- Al at the coincidence interface of Ru(0001) with bcc Ta(110), substituting on the most compressed Ru site, one solute atom per 0.76 nm², matched at 6:5 surface cells, rotated by 19.5°, Ta strained by 0.2% and -1.8%: r²SCAN (remark: not checked against measurements; an idealized interface, with no sites tried inside the Ta) segregation energy from a substitutional site in bulk Ru (negative if bound) -0.02 eV
- Zn at the (10-12)[1-210] symmetric tilt grain boundary in hcp Ru, substituting for Ru 1.9 Å from the boundary plane, one solute atom per 0.69 nm²: r²SCAN (remark: this method missed its lab check) segregation energy from a substitutional site in bulk Ru (negative if bound) -0.27 eV